{"compound": "Ba-Pd-Sn compound Ba2Pd12Sn7", "space_group": "P-3, #147", "method": "r2SCAN", "average Bader charge of Ba [e]": 1.25, "average Bader charge of Pd [e]": -0.50, "average Bader charge of Sn [e]": 0.49}
{"compound": "YGeSb", "space_group": "Cmcm, #63", "method": "r2SCAN", "average Bader charge of Y [e]": 1.66, "average Bader charge of Ge [e]": -1.06, "average Bader charge of Sb [e]": -0.60}
{"compound": "Cs2Pb2Se3", "space_group": "C2/c", "method": "r²SCAN+rVV10", "average Bader charge of Cs [e]": 0.77, "average Bader charge of Pb [e]": 0.80, "average Bader charge of Se [e]": -1.05}
{"compound": "LaUCd2Sb2O2", "space_group": "P4mm, #99", "method": "r2SCAN", "average Bader charge of La [e]": 1.98, "average Bader charge of U [e]": 2.04, "average Bader charge of Cd [e]": 0.29, "average Bader charge of Sb [e]": -0.93, "average Bader charge of O [e]": -1.37}